Simulation summary

Calculations on the (111) surface of IrRh3 (Pm-3m) (8.8 Å film) with DFT (r2SCAN) yield a surface energy of 2.33 J/m².

Calculations on the (110) surface of LaZnAl (C2/m) (11.8 Å film) with r²SCAN+SOC (remark: doubtful: it includes the strain energy of another functional's geometry) yield a surface energy of 1.34 J/m².

With SevenNet-0 (machine-learned potential), we obtain for the (10-11) facet of RuNi2Cu2 (R-3m) (8.8-Å-thick slab) a surface energy of 1.92 J/m².

With DFT-LDA, we obtain for the (110) facet of SrSiAs2 (I-42d) (12.6-Å-thick slab) (remark: doubtful: it includes the strain energy of another functional's geometry) a surface energy of 0.67 J/m².

With hybrid DFT (HSE06), we obtain for the (11-20) facet of TiAgIn (P6_3/mmc) (9.3-Å-thick slab) (remark: doubtful: it includes the strain energy of another functional's geometry) a surface energy of 1.20 J/m².

Calculations on the (001) facet of Co5Pt2 (C2/m) (17.1-Å-thick slab) with DFT (PBEsol) yield a surface energy of 2.56 J/m².

Calculations on the (100) surface of Au3Ag2In (Pmmn) (7.2 Å film) with hybrid DFT (HSE06) (remark: doubtful: it includes the strain energy of another functional's geometry) yield a surface energy of 0.71 J/m².

Calculations on the (11-20) surface of VB3 (R-3m) (7.3 Å film) with HSEsol (remark: doubtful: it includes the strain energy of another functional's geometry) yield a surface energy of 3.69 J/m².

With DFT (r2SCAN), we obtain for the (11-20) surface of Bi2Sb2Te3 (R-3m) (10.9 Å film) a surface energy of 0.41 J/m².

Calculations on the (001) facet of ScGe2 (Cmcm) (7.6-Å-thick slab) with HISS (remark: doubtful: it includes the strain energy of another functional's geometry) yield a surface energy of 1.19 J/m².

Calculations on the (11-20) facet of Ti2PdN (R-3m) (8.8-Å-thick slab) with HISS (remark: doubtful: it includes the strain energy of another functional's geometry) yield a surface energy of 2.11 J/m².

Calculations on the (11-20) facet of NiCu5 (P-3m1) (3.8-Å-thick slab) with WC (remark: doubtful: it includes the strain energy of another functional's geometry) yield a surface energy of 2.40 J/m².

With HSE12s, we obtain for the (010) facet of Mo2Si3C5 (Imm2) (22.9-Å-thick slab) (remark: doubtful: it includes the strain energy of another functional's geometry) a surface energy of 1.73 J/m².

With MEAM (force field), we obtain for the (100) facet of V8Ni (I4/mmm) (4.3-Å-thick slab) a surface energy of 2.57 J/m².

Calculations on the (100) facet of BaAuZnGa2 (I-4m2) (4.6-Å-thick slab) with DFT (r2SCAN) yield a surface energy of 0.76 J/m².

Calculations on the (110) facet of MgMnAu2 (Fm-3m) (4.5-Å-thick slab) with DFT (r2SCAN) yield a surface energy of 1.00 J/m².

With hybrid DFT (HSE06), we obtain for the (100) facet of Rh5Cu (C2/m) (11.9-Å-thick slab) (remark: doubtful: it includes the strain energy of another functional's geometry) a surface energy of 2.43 J/m².

Calculations on the (001) surface of TaPd2 (I4/mmm) (16.7 Å film) with DFT (r2SCAN) yield a surface energy of 2.18 J/m².

With MACE-MPA-0 (machine-learned potential), we obtain for the (010) facet of Pb3Zn2S5 (C2/m) (8.2-Å-thick slab) a surface energy of 0.12 J/m².

With DFT-LDA, we obtain for the (100) facet of tetragonal CsAgCl2 (7.4-Å-thick slab) a surface energy of 0.32 J/m².

Calculations on the (100) surface of LaTi2Rh2 (I4/mmm) (4.3 Å film) with PET-OMAD-S (machine-learned potential) yield a surface energy of 1.49 J/m².

Calculations on the (11-20) facet of Hf2AlN (R-3m) (7.9-Å-thick slab) with SOGGA (remark: doubtful: it includes the strain energy of another functional's geometry) yield a surface energy of 2.28 J/m².

With HSEsol, we obtain for the (100) facet of SrRuIrSi2 (I-4m2) (8.3-Å-thick slab) (remark: doubtful: it includes the strain energy of another functional's geometry) a surface energy of 2.07 J/m².

Calculations on the (0001) facet of CrCo3 (P6_3/mmc) (3.9-Å-thick slab) with DFT (PBEsol) (remark: doubtful) yield a surface energy of 2.81 J/m².

With DFT-LDA, we obtain for the (010) facet of BiGaO3 (Pmc2_1) (17.6-Å-thick slab) (remark: doubtful: it includes the strain energy of another functional's geometry) a surface energy of 1.19 J/m².

With DFT (r2SCAN), we obtain for the (110) facet of LiMgPdSn (F-43m) (4.5-Å-thick slab) a surface energy of 0.87 J/m².

Calculations on the (001) facet of AuAg (Pmma) (5.0-Å-thick slab) with EAM (force field) yield a surface energy of 0.90 J/m².

Calculations on the (11-20) facet of CaHSBr (P6_3mc) (6.5-Å-thick slab) with DFT (PBEsol) yield a surface energy of 0.35 J/m².

With PET-OMAD-S (machine-learned potential), we obtain for the (001) facet of MgYGe (I4/mmm) (22.7-Å-thick slab) a surface energy of 0.85 J/m².

With MS0, we obtain for the (010) facet of Cs2SrZn2Se4 (C2/m) (4.2-Å-thick slab) (remark: doubtful: it includes the strain energy of another functional's geometry) a surface energy of 0.35 J/m².

Calculations on the (110) facet of L21 ErCu2In (6.9-Å-thick slab) with DFT (PBEsol) yield a surface energy of 1.20 J/m².

Calculations on the (100) facet of HfCoGe (Pnma) (12.8-Å-thick slab) with DFT (PBEsol) yield a surface energy of 2.42 J/m².